WSe2 in P63/mmc, 2H, tensile loading ∥ [0001], uniaxial stress state | r²SCAN+rVV10 | gap between the layers (at 9.4% tensile strain) 3.859 Å